First-principles data

When gaseous Se(iPr) (name: isopropylselenium) is calculated with ωB97M-V//ωB97X-D3(BJ), the Se(4p) character of the attached electron's orbital at the anion's equilibrium geometry is 95 % and the excess-electron orbital RMS radius (optimised anion) is 1.6 Å.